Calculated properties

crystal; symmetry; system; functional; remark; result; observed
V2Ta2CN3; #42; -; MACE-MPA-0 (machine-learned potential); -; "shear modulus (Hill average) 116.8 GPa; Young's modulus (Hill average) 309.4 GPa; highest zone-centre vibration of the computed cell 528.5 cm⁻¹; energy of mixing from TaVN2 and TaVC2 in the Pmm2 structure 30.65 meV/atom; Poisson's ratio (Hill average) 0.324; longitudinal speed of sound in a polycrystal 6.480 km/s"; -
niobium pentoxide (Nb2O5); -; V(Nb)[0] center (5-fold site) in a sheet, 28-atom cell; PBE; doubtful; ionization energy 8.72 eV; -
(0001)-oriented D019 GaFe3 surface; #194; 4.1 Å film; PET-OMat-S (machine-learned potential); -; surface energy 1.75 J/m²; -
InGa3As2Sb2; R3m; -; PET-OMat-S (machine-learned potential); -; "elastic constant C44 25.12 GPa; Poisson's ratio (Hill average) 0.256; Vickers hardness (empirical estimate) 4.240 GPa"; -
TaPtAl2; Pmc21; (010) surface, 11.3 Å film; r2SCAN; -; work function 4.08 eV; -
Mo2WC3; #187; V(Mo)[0] center, 24-atom cell, from the pure elements; LDA; doubtful: it includes the strain energy of another functional's geometry; formation energy 6.59 eV; -
ordered PbS0.6Se0.4; #166; -; PET-OMAD-S (machine-learned potential); -; formation energy -0.54 eV per atom; -
ordered Hf0.4Zr0.2Ti0.4N; #12; -; PBEsol; -; formation energy -1.87 eV per atom; -
calcite CaCO3; R-3c; Al substituting for C, 25% Al; SCAN; -; "net spin moment of the cell 1 μB; largest spin moment on one atom 0.286 μB"; -
PtSnSe4; #12; two-dimensional crystal, 2 layers; HSE06; -; ionization energy 5.96 eV; -
anatase (titanium dioxide); -; (110) facet, 6.7 Å film; r2SCAN+rVV10; -; ionization energy 6.78 eV; TiO2 (anatase, I41/amd): ionisation energy = 7.3 eV (valence band maximum relative to vacuum)
(100)-oriented theta-alumina surface; -; 11.6 Å film; r2SCAN+D3(BJ)-ATM; -; electron affinity 1.91 eV; Al2O3 (amorphous): electron affinity = 3 eV
ordered In0.5Ga0.5Se; #160; -; PBE+D3; doubtful: it includes the strain energy of another functional's geometry; formation energy -0.55 eV per atom; -
W2MoSi6; C222; (001) surface, 6.6 Å film; PBEsol; -; work function 4.36 eV; -
SnZr3Ba4P4Cl4; -; two-dimensional crystal; PBE; doubtful; work function 3.46 eV; -
BaCaTiNbO6; Pmmm; -; PBE; -; volume 13.0 Å³ per atom; -
Ge3Si3N8; P-6; -; PBE; -; "computed widest gap near the Fermi level 3.354 eV; computed gap between filled and empty levels 3.354 eV"; -
AlBa2Sb; #38; V(Ba)[0] center (next to 4 Al, 8 Ba and 3 Sb), 32-atom cell; PBE; -; "mean outward shift of the defect site's first shell of neighbours -0.008 Å; largest shift of a host atom 0.189 Å"; -
In5AuNi2Pd2; #6; -; PET-OMat-S (machine-learned potential); -; "shear modulus (Hill average) 31.62 GPa; Young's modulus (Hill average) 85.31 GPa; Poisson's ratio (Hill average) 0.349"; -
(11-20)-oriented AlAg surface; #187; 8.9 Å film; r2SCAN; doubtful: it includes the strain energy of another functional's geometry; surface energy 0.96 J/m²; -
ordered Sn0.5Ge0.5O2; #113; Ag(Sn) center, 1 in 4; MACE-MPA-0 (machine-learned potential); -; substitution energy 6.25 eV; -
Pt3S3Te2Se; -; two-dimensional crystal; LDA+SOC; doubtful; ionization energy 5.08 eV; -
(110)-oriented rocksalt indium nitride surface; #225; 6.6 Å film; r2SCAN; -; work function 4.57 eV; -
PdFeSi4; #166; V(Fe)[0] center, 24-atom cell, from the pure elements; WC; doubtful: it includes the strain energy of another functional's geometry; formation energy 1.74 eV; -